[HSE06] tetragonal Sn2SiPTe2 (P-4m2), using the Ti2SiPTe2 cell parameters: near-Fermi-level density of states (DOS, window half-width ≈ 0.2 eV) = 0.383 states/eV per atom